Calculated properties

## the reaction Ru(C2H5)Cp(CO)2(g) + (CH3)3CNH2(g) → Ru(s) + 5 C2H4(g) + HCN(g) + 2 CO(g)
optB88-vdW//rev-vdW-DF2 results
remark: this method missed its lab check, putting depositions too far uphill
ΔE_el for the reaction: 6.39 eV
Gibbs free energy change at 200 °C for gaseous reactants and products each at 1 bar: 1.31 eV
Gibbs free energy change at 300 °C for gaseous reactants and products each at 1 bar: 0.37 eV
Gibbs free energy change at 400 °C for gaseous reactants and products each at 1 bar: -0.56 eV

## reaction Mo(CH2CHCHCH2)3(g) + 16/3 O3(g) → Mo(s) + CH2CHCHCH2(g) + 8 CO2(g) + 6 H2(g)
rev-vdW-DF2 results
remark: this method missed its lab check, putting depositions too far uphill
ΔE_el for the reaction: -39.09 eV
Gibbs free energy change at 200 °C for gaseous reactants and products each at 1 bar: -45.43 eV
Gibbs free energy change at 300 °C for gaseous reactants and products each at 1 bar: -46.58 eV
Gibbs free energy change at 400 °C for gaseous reactants and products each at 1 bar: -47.73 eV